DFT results

Task: estimate the PBE+D3 result for a (100)-oriented slab of CaN₂ (approximately 9 Å thick).
Answer: work function 2.59 eV

Q: What does DFT-PBEsol give for PbFCl-type SrFBr?
A: The formation energy is -3.19 eV/atom.

Task: estimate the r2SCAN+rVV10 result for a neutral Al vacancy (site 2 of 5) in Al5P4As (space group R3m) (70-atom cell) (remark: doubtful: the moment doesn't fit the electron count, so bands are partly filled on this k-mesh).
Answer: net spin moment of the cell 1.222 μB and largest spin moment on one atom 0.342 μB

Q: What does DFT (r2SCAN) give for V substituting for Ti in Ba2ZrTiO6 (space group Pmm2) (1 in 4)?
A: The substitution energy is 2.31 eV.